Computed values

YMn₄Al₈ (I4/mmm) by r²SCAN => gain of a spin spiral over the lowest collinear order 0.0 meV per magnetic atom, twist of the spin spiral 0 ° per nm, angle from collinear of the spiral's nearest spins that turn 0.00 °
Sr<sub>2</sub>Cu(PO<sub>4</sub>)<sub>2</sub> (C2/m, monoclinic) by r2SCAN+U => gain of a spin spiral over the lowest collinear order 0.0 meV per magnetic atom, angle from collinear of the spiral's nearest spins that turn 0.00 °, twist of the spin spiral 0 ° per nm
Ba<sub>4</sub>Mo<sub>2</sub>TcO<sub>12</sub> (R-3m, rhombohedral) by r2SCAN+U => gain of a spin spiral over the lowest collinear order 5.7 meV per magnetic atom, twist of the spin spiral 208 ° per nm, period of the spin spiral 17 Å, angle from collinear of the spiral's nearest spins that turn 60 °
Co<sub>4</sub>ZnGa<sub>3</sub> (Im-3m, cubic) by r²SCAN => gain of a spin spiral over the lowest collinear order 0.0 meV per magnetic atom, twist of the spin spiral 0 ° per nm, angle from collinear of the spiral's nearest spins that turn 0.00 °
DyMo4Fe8 (I4/mmm) by r²SCAN => gain of a spin spiral over the lowest collinear order 0.0 meV per magnetic atom, twist of the spin spiral 0 ° per nm, angle from collinear of the spiral's nearest spins that turn 0.00 °
CaMoO<sub>3</sub> (Pnma, orthorhombic) by r2SCAN+U => gain of a spin spiral over the lowest collinear order 0.0 meV per magnetic atom, share of a twist's cost that competing couplings take away 5 %, angle from collinear of the spiral's nearest spins that turn 0.00 °, twist of the spin spiral 0 ° per nm
CaMg6V5O12 (Cm) by r2SCAN+U => gain of a spin spiral over the lowest collinear order 3.5 meV per magnetic atom, twist of the spin spiral 340 ° per nm, period of the spin spiral 11 Å, angle from collinear of the spiral's nearest spins that turn 81 °
Fe<sub>2</sub>Ir<sub>3</sub> (R-3m, rhombohedral) by r²SCAN => gain of a spin spiral over the lowest collinear order 0.0 meV per magnetic atom, angle from collinear of the spiral's nearest spins that turn 0.00 °, twist of the spin spiral 0 ° per nm
Mg<sub>4</sub>V<sub>3</sub>O<sub>7</sub> (I4/mmm, tetragonal) by r2SCAN+U => gain of a spin spiral over the lowest collinear order 0.0 meV per magnetic atom, angle from collinear of the spiral's nearest spins that turn 0.00 °, twist of the spin spiral 0 ° per nm
CuMn<sub>3</sub>O<sub>4</sub> (C2/m, monoclinic) by r2SCAN+U => gain of a spin spiral over the lowest collinear order 5.5 meV per magnetic atom, twist of the spin spiral 482 ° per nm, period of the spin spiral 7 Å, angle from collinear of the spiral's nearest spins that turn 35 °
Li<sub>3</sub>MnAl<sub>3</sub>O<sub>7</sub> (R3m, rhombohedral) by r2SCAN+U => gain of a spin spiral over the lowest collinear order 39.8 meV per magnetic atom, twist of the spin spiral 423 ° per nm, period of the spin spiral 9 Å, angle from collinear of the spiral's nearest spins that turn 60 °
CoFe<sub>3</sub>In<sub>3</sub>SnO<sub>12</sub> (Cmc2<sub>1</sub>, orthorhombic) by r2SCAN+U => gain of a spin spiral over the lowest collinear order 10.5 meV per magnetic atom, period of the spin spiral 10 Å, twist of the spin spiral 375 ° per nm